Formula, Symmetry, System, Functional, Remark, Result
Ag₂HgGeTe₄, "I4̄, #82", (001) plane strained biaxially by -0.75%, SG4, -, V/N 31.1 Å³/atom
sodium indium chloride (NaInCl₄), "I4̄, #82", -, r²SCAN, doubtful: two programs disagree under PBEsol, lowest Γ-point phonon frequency excluding acoustic modes (imaginary reported as negative) 35.81 cm-1
MgCa3O4, Cmmm, -, LDA (VWN), -, theoretical lowest direct band-gap energy E_dir 3.795 eV
KInH2F4, I422, -, mBJ, -, harmonic average of the effective mass of holes over crystal directions 1.281 m0